Computed values

PBE gives ordered GaAs0.5P0.5 (P-4m2, No. 115) (3/3 superlattice) a bulk modulus B of 69 GPa.

Stillinger-Weber (force field) predicts that Cd2ZnS2Te (Imm2) has a bulk modulus B of 65 GPa.

SevenNet-0 (machine-learned potential) gives ordered ZrSnS2Se0.5Te1.5 (Cm, No. 8) (1/1 superlattice) a bulk modulus B of 24 GPa.

r²SCAN predicts that ThNCl (thorium nitride chloride) (P4/nmm, No. 129) has a bulk modulus B of 89 GPa.

MACE-MPA-0 (machine-learned potential) gives Hf2Co4SiGe (P4/mmm) (1 + 1 superlattice) a bulk modulus B of 185 GPa.

GFN1-xTB (tight binding) gives ordered GaP0.5As0.25Sb0.25 (Cm, No. 8) a bulk modulus B of 62 GPa.

MACE-MPA-0 (machine-learned potential) gives B6Fe4NiPt (Amm2, No. 38) (1/1 superlattice) (remark: doubtful: it relaxed to a cell whose proportions differ from the given one's by over 8%) a bulk modulus B of 245 GPa.

PBE gives NiPtZn2 (Pmmm, No. 47) a bulk modulus B of 159 GPa.